Computed values

At the HSE06 level, Pb2MgZnS4 (Pm, No. 6) shows a cell volume per atom of 28 Å³/atom.